{"formula": "Mg₃RhCu₂", "case": "film, in (110) orientation,, about 9 Å thick", "xc": "GGA-PBEsol", "remark": "doubtful", "DOS near EF (about ±0.2 eV) [states/eV per atom]": 0.640}
{"formula": "HfSeTe", "sg": "P2₁/m, no. 11", "case": "atomically thin sheet, 1 layer", "xc": "HSE06+D3(BJ)", "calculated E_gap [eV]": 0.52}
{"formula": "Nb₃WMo₄", "sg": "P4/mmm, no. 123", "xc": "r2SCAN+SOC", "DOS near EF (about ±0.4 eV) [states/eV per atom]": 0.552}
{"formula": "Sc₃HfC₂Sb₂", "sg": "P3m1, no. 156", "xc": "r²SCAN", "length of lattice vector a [Å]": 3.418, "c-axis length [Å]": 14.07}
{"formula": "Hf₃Zr₄VN₈", "sg": "R3̄m, no. 166", "case": "neutral antisite vanadium on the Zr sublattice (site 2 of 2), 32-atom cell", "xc": "r²SCAN", "spin polarization near the Fermi level [%]": -8.74, "largest on-site spin moment [Bohr magnetons]": 2.055}
{"formula": "HfTaSe2Te2", "sg": "P2/m", "xc": "rVV10", "wavenumber of the lowest-lying optical phonon at the Brillouin zone centre (negative if imaginary) [cm⁻¹]": 66.87}
{"formula": "ZrPtS₃Te", "sg": "P3m1, no. 156", "xc": "rev-vdW-DF2", "ΔEf [eV/atom]": -1.02}
{"formula": "T′-La2CuO4", "sg": "I4/mmm", "case": "Sc substituting for Cu, 1 in 5", "xc": "GGA-PBEsol", "substitution energy E_sub [eV]": -5.47}
{"formula": "ordered Rb₀.₅Na₀.₅PbAs", "sg": "P3m1, no. 156", "xc": "r²SCAN", "mh* (harmonic average over directions) [mₑ]": 0.377}
{"formula": "TaVN", "sg": "P3m1, no. 156", "case": "Nb_Ta, 1 in 9", "xc": "MVS", "DOS near EF (about ±0.4 eV) [states/eV per atom]": 0.512}
{"formula": "CaZnPH", "sg": "R3̄m, no. 166", "case": "(112̄0) surface plane, 9.9 Å film", "xc": "r²SCAN", "valence band maximum below the vacuum level [eV]": 4.17}
{"formula": "K2CdGeSe4", "sg": "I-42m", "case": "(001) surface, 10.2 Å film", "xc": "HSE", "E_vac − E_CBM [eV]": 5.12}
{"formula": "TiNi₇", "sg": "P6̄m2, no. 187", "case": "Va_Ni× (site 2 of 3), 24-atom cell, Ni-rich", "xc": "r²SCAN", "ΔEf [eV]": 1.44}
{"formula": "ordered In₀.₂Ga₀.₆Al₀.₂P", "sg": "Cm, no. 8", "case": "(010) surface plane, 5.9 Å film", "xc": "HSE", "valence band maximum below the vacuum level [eV]": 5.92}
{"formula": "SrSi2-type barium silicide", "case": "Bi_Si, 1 in 32", "xc": "SOGGA11-X", "total spin moment ms of the cell [Bohr magnetons]": 1, "largest on-site spin moment [Bohr magnetons]": 0.062}
{"formula": "vanadium metal", "sg": "Pm3̄n, no. 223", "case": "(001) surface plane, 8.9 Å film", "xc": "GGA-PBEsol", "surface energy σ [J/m²]": 2.86, "experiment": "V (bcc, Im-3m): mean surface energy 2.5 J/m²"}
{"formula": "SrFe₂P₂", "sg": "I4/mmm, no. 139", "case": "(101) surface plane, 10.7 Å film", "xc": "GGA-PBEsol", "E_vac − EF [eV]": 4.48}
{"formula": "CaTl2I4", "sg": "C2/m", "xc": "HSE", "calculated min. direct gap [eV]": 3.513, "mh* (harmonic average over directions) [mₑ]": 0.492}
{"formula": "magnesium telluride", "sg": "R3̄m, no. 166", "case": "Heᵢ×, 28-atom cell, Mg-rich", "xc": "HSE06+D3(BJ)", "remark": "doubtful: it includes the strain energy of another functional's geometry", "ΔEf [eV]": 0.28}
{"formula": "Zr₂Pt₂Ga", "sg": "C2/c, no. 15", "case": "(010) surface plane, 8.4 Å film", "xc": "r2SCAN+SOC", "DOS near EF (about ±0.2 eV) [states/eV per atom]": 0.775}
{"formula": "Hf₃NbV₈", "sg": "Cm, no. 8", "case": "Hᵢ×, 36-atom cell", "xc": "r²SCAN", "maximum displacement of a host atom from its unrelaxed position [Å]": 0.283}
{"formula": "NaCaIrH₆", "sg": "F4̄3m, no. 216", "case": "Ir_Na×, 72-atom cell", "xc": "r2SCAN+D3(BJ)", "total spin moment ms of the cell [Bohr magnetons]": 2, "largest on-site spin moment [Bohr magnetons]": 0.817}
{"formula": "Li₂UBr₆", "sg": "P3̄1c, no. 163", "case": "atomically thin sheet, 2 layers", "xc": "r2SCAN+D3(BJ)", "remark": "not the ground state; doubtful: the reference from which the result counts may be unsound", "cleavage energy [J/m²]": 0.13}
{"formula": "YAlO3", "sg": "R-3c", "case": "neutral Al vacancy, 40-atom cell", "xc": "GGA-PBEsol", "remark": "doubtful: the moment doesn't fit the electron count, so bands are partly filled on this k-mesh", "total spin moment ms of the cell [Bohr magnetons]": 2.871, "largest on-site spin moment [Bohr magnetons]": 0.231}
{"formula": "Co3Zn", "sg": "P4/mmm", "case": "(110) surface, 8.9 Å film", "xc": "GGA-PBEsol", "DOS near EF (about ±0.2 eV) [states/eV per atom]": 1.200, "spin polarization near the Fermi level [%]": -67.90, "largest on-site spin moment [Bohr magnetons]": 1.846}
{"formula": "Ta₂NbAsP₂", "sg": "Amm2, no. 38", "case": "(110) surface plane, 9.5 Å film", "xc": "vdW-DF2", "E_vac − EF [eV]": 4.78}
{"formula": "B2 TiRu", "sg": "Pm-3m", "xc": "WC", "DOS near EF (about ±0.4 eV) [states/eV per atom]": 0.289}
{"formula": "YAlSi₂", "sg": "P3̄m1, no. 164", "case": "(101̄1) surface plane, 6.7 Å film", "xc": "HSE", "remark": "doubtful: it includes the strain energy of another functional's geometry", "surface energy σ [J/m²]": 1.47}
{"formula": "Pd₂AuAg₂In₂", "sg": "C2/m, no. 12", "xc": "r²SCAN", "mean atomic volume [Å^3/atom]": 17.8}
{"formula": "ordered In₀.₇₅Ga₀.₂₅Te₀.₇₅Se₀.₂₅", "case": "atomically thin sheet", "xc": "HSE", "remark": "doubtful: it includes the strain energy of another functional's geometry", "mixing energy relative to isostructural In₃GaSe₄ and In₃GaTe₄ sheets [meV/atom]": 22.71}
{"formula": "CsHO", "sg": "Pnma, no. 62", "xc": "r²SCAN", "mean atomic volume [Å^3/atom]": 18.6}
{"formula": "Sc3AgIn2", "sg": "P4/mmm", "xc": "LDA", "remark": "doubtful: it includes the strain energy of another functional's geometry", "ΔEf [eV/atom]": -0.45}